Computed values

When tricarbonyl(cycloheptatriene)molybdenum adsorbed on a full inhibitor layer of butanal (bound by butanal → C4H8O*; 0.9 per nm²) on a-Si3N4 with an areal density of 4.3 per nm² for NH2 and 4.3 per nm² for NH (1.16 nm² supercell) is calculated with transition-state theory on ωB97M-V//r2SCAN+rVV10 (remark: not checked against measurements; one patch of a glass that a learned potential made; the slab has a lower form; with estimated vibrations), the molecular desorption activation energy from the local Arrhenius slope at 250 °C is 0.87 eV, the log10 of the molecular desorption rate constant in s⁻¹ at 150 °C is 7.6, the log10 of the molecular desorption rate constant in s⁻¹ at 250 °C is 9.6 and the log10 of the molecular desorption rate constant in s⁻¹ at 350 °C is 10.9.
We ran RPBE on the asymmetric 43.1° grain boundary (3 -15 5)/(13 -9 3) (Σ37) in fcc Rh (remark: not checked against measurements) and found that its E_GB is 1.46 J m-2.
When an O vacancy in amorphous In-Ga oxide (In:Ga = 1:2) (180-atom sample no. 1) is calculated with DD-PBE0 + transition-state theory with r2SCAN prefactors (remark: a learned potential made the glass; not checked against measurements; a lower path may be missing), the E_a(D) of the defect (q = +2, 100–400 °C) is 1.42 eV and the base-10 logarithm of the diffusivity prefactor D_0 in cm²/s in the +2 charge state, 100–400 °C is 0.3.
When fluorine in an interstitial position (F_i) in zinc-blende SiGe (alloy with ordered site occupancy, spin-only moment 0 μ_B at charge state +1, 1 μ_B at charge state 0) is calculated with r2SCAN + one-dimensional multiphonon theory with HSE06 coupling (remark: the same atoms are lower as another defect; one charge is never the lowest (negative U); from an extrapolated curve; near or past the s-wave limit, so it only shows fast capture; such values missed their lab check badly, and real capture can be far faster), the σ_n (direct multiphonon, 300 K, q = +1) is 8e-13 cm².
When P solute atom at an C lattice site, coherent TB on (111), in SiC [F-43m, cubic] (twinned by rotation, not reflection, net charge +1) is calculated with HSE06 on r2SCAN geometries (remark: not checked against measurements), the dopant segregation energy at the site closest to the fault plane, taken from the side of the polar fault with the lower dopant energy, negative values meaning segregation is favored is 0.047 eV and the minimum segregation energy over sites near the planar fault, for the side of the polar fault on which the defect has the lower energy, negative if bound to the fault is -0.034 eV.
When MoO2(acac)2 adsorbed on Mo(321) (acac: acetylacetonate) is calculated with rev-vdW-DF2 (remark: some starts fell apart, so it may be short-lived), the change in zero-point vibrational energy (ZPVE) upon adsorption is -0.14 eV, the net QTAIM charge on the adsorbate is -3.16 e, the ΔΦ (after minus before adsorption) at one adsorbate per 1.67 nm² is -0.89 eV and the highest unscaled harmonic adsorbate frequency ω_max is 3091 cm-1.
When acid hydrolysis of the Si–N bond in the silicon nitride cluster model Si(NH2)(OH)2-N(SiH3)2 by H3O⁺ in aqueous solution (with 3 extra explicit water molecules and 1 M etchant, via an associative route) is calculated with PBE0-D3(BJ)/SMD//B3LYP-D4 (remark: this method missed its lab check; in ωB97M-V/SMD it lies below a neighboring minimum, so is no barrier from that side), the free energy of the hydrogen-transfer transition state TS2 with respect to the isolated reactants at 25 °C is 1.4 kJ mol⁻¹.
When the decomposition of chemisorbed or physisorbed CH3NC to surface-bound CH2NC and H on Al/Co-terminated CoAl(110) is calculated with rev-vdW-DF2 (remark: this method missed its lab check), the barrier height from the adsorbed reactant to the transition state is 1.14 eV.
We ran B2GP-PLYP-D3(BJ)//ωB97X-D3(BJ) on the gas-phase ion-pair formation e⁻ + AlMe(OMe) → Al(OMe)⁺ + CH3⁻ + e⁻ (remark: not checked against measurements) and found that its thermodynamic threshold energy at 0 K is 10.02 eV.
We ran LAK on r2SCAN geometries on a Ga atom (bonded to 4 O; 3.79 Å from the defect) at an O vacancy holding one H (charge +1; as H on metal; the missing O was bonded to 2 Ga and 2 Zn; nearest metals Ga at 1.8 Å, Zn at 2.0 Å, Ga at 2.5 Å, Zn at 2.7 Å and Zn at 2.9 Å) in amorphous Ga-Zn-O with Ga:Zn = 1:1 (remark: such values missed their lab check; a learned potential made the glass; the sign means little, as η is near 1) and found that its C_Q (e²qQ/h) of ⁷¹Ga is 11.2 MHz.
We ran PBEsol (partly with r2SCAN force constants) + T-matrix and Boltzmann transport on hafnium at the boron position (Hf_B) in cubic BAs (charge state +1, off-center Hf, free-carrier scattering neglected, defect concentration 1×10²⁰ cm⁻³) (remark: the same calculation in r2SCAN missed its lab check on dopants that give free carriers; from a small supercell, whose images affect the defect strongly) and found that its mean phonon relaxation rate due to defect scattering at 1.5 THz is 3.9 ns⁻¹, its mean phonon relaxation rate due to defect scattering at 2 THz is 49 ns⁻¹, its mean phonon relaxation rate due to defect scattering at 3 THz is 180 ns⁻¹, its mean phonon relaxation rate due to defect scattering at 4 THz is 140 ns⁻¹, its mean phonon relaxation rate due to defect scattering at 6 THz is 93 ns⁻¹ and its mean phonon relaxation rate due to defect scattering at 8 THz is 98 ns⁻¹.
We ran rev-vdW-DF2 on r2SCAN+rVV10 geometries on K adatom (single atom) on defect-free freestanding graphene (remark: the same calculation in r2SCAN+rVV10 missed its lab check) and found that its adsorption energy at the most stable site, relative to the isolated atom (positive = bound) is 1.25 eV and its energy at the top of the pass-through barrier, relative to the atom far from the sheet is 14.34 eV.
We ran transition-state theory on ωB97M(2)//PBE0-D3(BJ) on the gas-phase reaction Zr(MeCp)2Me(OMe) + HF → Zr(MeCp)2F(OMe) + CH4 (remark: not checked against measurements; the reactants first form a complex; the barrier from the reactants' complex may be much higher) and found that its base-10 logarithm of the per-molecule reaction rate in s⁻¹ at 200 °C and p(co-reactant) = 100 Pa is 1.7, its base-10 logarithm of the per-molecule reaction rate in s⁻¹ at 300 °C and p(co-reactant) = 100 Pa is 1.8 and its base-10 logarithm of the per-molecule reaction rate in s⁻¹ at 400 °C and p(co-reactant) = 100 Pa is 1.9.
When the reaction HfCp2Cl2 → Hf(C5H5)2Cl* + Cl* (HfCp2Cl2 = dichlorobis(cyclopentadienyl)hafnium) at a full inhibitor layer of acetylacetone (enol) (bound by Hacac → C5H7O2* + ½ H2; 2.7 per nm²), less one molecule per cell, on bare Cu(111) slab (lateral cell area 1.48 nm², under 10 Pa of gas) is calculated with transition-state theory on rev-vdW-DF2//r2SCAN+rVV10 (remark: not checked against measurements; a lower path may exist; the inhibitors move aside, over an unknown barrier; with estimated vibrations), the Arrhenius activation energy at 250 °C, relative to the adsorbed state is 0.73 eV, the log10 of the first-order rate constant for reaction of the adsorbed species, in s⁻¹, at 250 °C is 5.5, the common logarithm of the rate coefficient for the reverse process (per second) at 250 °C is 11.8 and the log10 of the one-way (forward) rate per site in s⁻¹ at 250 °C, with no reverse reaction is -1.1.
We ran ωB97X-D3(BJ) on gaseous SeH(OMe) (name: hydrido(methoxo)selenium) and found that its net Hirshfeld charge on the Se atom is 0.09 e, its Hirshfeld partial charge on the terminal hydrogen bound to the central selenium is 0.04 e and its net Hirshfeld charge on the methoxide ligand is -0.12 e.
We ran GGA-PBEsol on W_i migration in baddeleyite-type HfO2 (path: the lowest for long-range travel along one line, charge +2) (remark: a change of spin could lower the barrier; a rival form or path lies close; not checked against measurements) and found that its volume of migration, defined as +∂E_m/∂p is 4.0 Å^3, its strain derivative of the migration barrier for biaxial strain in the (001) plane (tensile positive) is -189 meV/% and its change in migration barrier per unit tensile strain, uniaxial stress along [100] is -7 meV/%.
We ran ωB97M(2)//PBE0-D3(BJ) on the gas-phase reaction Mg(OiPr)2 → Mg(OH)(OiPr) + propene (remark: not checked against measurements) and found that its reaction enthalpy ΔH_r at T = 298 K is 58.9 kJ mol⁻¹.
We ran r2SCAN ΔSCF on r2SCAN+rVV10 geometries on a surface Si atom (bonded to 3 O and C; 2.2 Å below the surface's top heavy atom; one of 4 alike) of α-cristobalite SiO2(101) with a surface Si–CH3 density of 4.9 nm⁻² (remark: its lab check passed, but had no case like this) and found that its Si 2p3/2 binding energy (referenced to the vacuum level, calibrated to one measured line) is 107.03 eV, its Si 2p3/2 binding energy shift relative to the substrate peak is -0.43 eV, its Si 2p3/2 XPS shift due to initial-state effects, measured from the substrate's own peak is -0.40 eV and its Si 2p3/2 final-state shift vs. the substrate line is -0.03 eV.
We ran rev-vdW-DF2 on a bilayer of α-In2Se3-type In2S3 (fourfold side down) on α-In2Se3-type In2S3 (fourfold side up) in AcBbA BcCaB stacking (sites lettered from the bottom, anions in capitals) (remark: not checked against measurements; a layer's own planes slip at some shifts, so it may keep its form only by symmetry; sensitive to the choice of valence shells) and found that its interlayer spacing d (between the facing atomic planes) is 2.973 angstrom.
We ran r2SCAN ΔSCF on r2SCAN+rVV10 geometries on a surface Ni atom (bonded to 6 Si, and to Mo of the adsorbate; 1.3 Å below the adsorbate-free surface's top heavy atom) beside intact adsorbed MoO2Cl2 on clean NiSi(010) surface (indexed in Pnma with b as the shortest axis) (adsorption density 0.89 nm⁻²) (remark: its lab check passed, but had no case like this; the thin slab distorts; the surface is metastable, as it has a lower form; its calibration, in a metal, may not carry over) and found that its Ni 2p3/2 core-electron binding energy (CEBE) from E_F on a scale anchored to one measured line is 853.54 eV.
We ran r2SCAN+rVV10 on an inhibitor layer of diethyl disulfide (bound by Et2S2 → 2 C2H5S*) on TiN(100) (clean surface) (1.78 nm² supercell) (remark: this method missed its lab check on layers' densities and losses; its electronic state is in doubt) and found that its θ_sat, until sites run out or further molecules gain over 1.3 eV less than the first is 2.8 molecules per nm².
We ran r2SCAN+rVV10 on the band of the O-H stretch of OH bonded to two Al (the higher in wavenumber of 2 such; 2 modes per cell) at the reacting site before the step O-H* + HfCl4 → O-HfCl3* + HCl on hydroxylated alpha-Al2O3 (0001) carrying 15.3 × 10¹⁴ bridging OH/cm² (cell area 1.4 nm²) and found that its avg. bond length (stretching bonds) is 0.957 angstrom and its longitudinal interatomic force constant (Cartesian IFC) of the bond is 51.1 eV/Å².
When the gas-phase dissociative ionization e⁻ + MoCl2Br2 → MoClBr2⁺ + Cl + 2 e⁻ is calculated with ωB97M-V//ωB97X-D3(BJ) (remark: not checked against measurements), the thermodynamic threshold energy at 0 K is 12.24 eV.
When V_O near an interface of HfO2/SiO2/Si(001) (3.5 Å deep in amorphous HfO2 from its first interface with SiO2, interface 2, site bonded to 3 Hf) is calculated with HSE (remark: one site in one model; one charge is only metastable; the glass itself may hold the carrier; the defect moves or rebonds away from this site; a lower structure may be missing; this method missed its lab check; includes rebonding), the mass-weighted structural difference between the equilibrium geometries in charge states +2 and 0 is 18.1 amu^½ Å.